We ran r2SCAN + spin-orbit coupling on TaPtTe$_{5}$ (Cmcm, #63) (remark: The undoped crystal's own electrons and holes change the coefficient by 10 μV/K or more up to 10²¹ per cm³ at 300 K, up to 10²¹ at 600 K and up to 10²¹ at 900 K, and the second set's often at heavier doping and lower temperature too. Those values, of which some even have their sign reversed, hang on the overlap, and on giving electrons and holes the same relaxation time. r2SCAN can close a real gap) and found that its Seebeck tensor component S$_{cc}$ at room temperature without doping is -1 uV/K, its Seebeck tensor component S$_{cc}$ at 600 K without doping is -6 uV/K and its Seebeck tensor component S$_{cc}$ at 900 K without doping is -13 uV/K.